Calculated properties

Within HSE06@PBE, HfSiO4 (space group F-43m) (-1.5% biaxial strain in the (001) plane) is found to have a computed smallest direct gap of 6.355 eV.
Cd3Zn2O5 (space group R-3m) (-1% uniaxial strain along [0001]) was studied in GGA-PBE (remark: doubtful), where its density of states within about 0.2 eV of the Fermi level equals 0.020 states/eV per atom.